{"compound": "Al2 Ge1 Mn1", "system": "(001)-cut slab, around 8 Å in thickness, indices relative to the ordered structure's axes, outermost Al exchanged for In", "method": "HSE06", "theoretical energy band gap [eV]": 0.00}
{"compound": "Bi1 Sc5 Se4 (100)", "space_group": "Immm", "system": "slab thickness = 7.8 Å", "method": "HSE06", "theoretical energy band gap [eV]": 0.00}
{"compound": "Cd5S2SeTe2", "space_group": "Cm", "system": "(010) surface, 6.5 Å film", "method": "r2SCAN", "theoretical energy band gap [eV]": 1.93}
{"compound": "Mo1 Ni1 O4 (110)", "space_group": "Cmcm", "system": "slab thickness = 9.4 Å", "method": "HSE06", "theoretical energy band gap [eV]": 3.03, "expt.": "bulk Mo1 Ni1 O4 (C2/m): band gap = 2.2 eV"}
{"compound": "ordered InGa0.5Al0.5NP", "space_group": "Pm", "method": "HSE06", "theoretical energy band gap [eV]": 0.00}
{"compound": "Hf2 N4 Zr1", "space_group": "Cmcm", "method": "HSE06", "theoretical energy band gap [eV]": 0.76}
{"compound": "Cu1 F12 V2", "space_group": "P-1", "system": "nanosheet, 2 monolayers", "method": "HSE06+D3(BJ)", "theoretical energy band gap [eV]": 3.58}
{"compound": "ordered In0.2Ga0.8As0.2Sb0.8 (100)", "space_group": "Imm2", "system": "slab thickness = 4.3 Å", "method": "HSE06", "theoretical energy band gap [eV]": 1.67}
{"compound": "Ge1 Mn9 Si2", "space_group": "P-3m1", "method": "HSE06", "theoretical energy band gap [eV]": 0.00}
{"compound": "HfTaNiSi2", "space_group": "C2/m", "system": "(010) surface, 7.6 Å film", "method": "HSE06", "theoretical energy band gap [eV]": 0.00}
{"compound": "YFe4Ge2", "space_group": "P42/mnm", "system": "(100) surface, 3.6 Å film", "method": "HSE06", "theoretical energy band gap [eV]": 0.00}
{"compound": "Mo3 Ti5", "space_group": "Pmm2", "method": "BLYP", "theoretical energy band gap [eV]": 0.00, "expt.": "Ti0.625Mo0.375 (alloy, bcc, Im-3m): band gap = 0 eV (a metal, no gap)"}
{"compound": "Mn2RuSn", "space_group": "F-43m", "system": "(110) surface, 8.6 Å film", "method": "HSE06", "theoretical energy band gap [eV]": 0.00}
{"compound": "ordered ZnS0.8Te0.2 (100)", "space_group": "I-4", "system": "slab thickness = 4.3 Å", "method": "r2SCAN", "theoretical energy band gap [eV]": 2.24}
{"compound": "Al2 Ga1 Hf3 Pd1 Rh2", "space_group": "Amm2", "method": "r²SCAN+D3(BJ)-ATM+SOC", "theoretical energy band gap [eV]": 0.00}
{"compound": "Ga3 Mg2 Ni1 (010)", "space_group": "Cmcm", "system": "slab thickness = 8.5 Å", "method": "PBEsol", "theoretical energy band gap [eV]": 0.00}
{"compound": "Cl1 I1 Pb1", "space_group": "P3m1", "system": "nanosheet, 2 monolayers", "method": "HSE12", "theoretical energy band gap [eV]": 3.87}
{"compound": "B1 Ga3 In1 P5", "space_group": "R3m", "method": "HSE06", "theoretical energy band gap [eV]": 0.86}
{"compound": "ordered Al0.6In0.4P0.6Sb0.4", "space_group": "Imm2", "method": "evGW0@r²SCAN", "theoretical energy band gap [eV]": 1.71}
{"compound": "C1 Hf4 N3 (11-20)", "space_group": "P-3m1", "system": "slab thickness = 7.9 Å", "method": "r²SCAN+D3(BJ)-ATM", "theoretical energy band gap [eV]": 0.00}
{"compound": "Al3 Ir1 (001)", "space_group": "Cmcm", "system": "slab thickness = 12.7 Å", "method": "HSE06", "theoretical energy band gap [eV]": 0.00}
{"compound": "Pt3Pd", "space_group": "P63/mmc", "method": "PBEsol+DMFT", "theoretical energy band gap [eV]": 0.00}
{"compound": "Ag5 Zr1 (110)", "space_group": "P4/mmm", "system": "slab thickness = 6.2 Å", "method": "HISS", "theoretical energy band gap [eV]": 0.00}
{"compound": "CuMnO2F2", "space_group": "Cmmm", "method": "rVV10", "theoretical energy band gap [eV]": 0.00}